Computed values

formula; method; remark; mass density of the insulator [g/cm3]; high-frequency dielectric constant of the insulator
Mg0.8Si0.2O0.73N0.31 gate dielectric on monolayer MoS2; DFT-r2SCAN; "a learned potential made the glass; this method failed its lab check"; 2.821; 3.196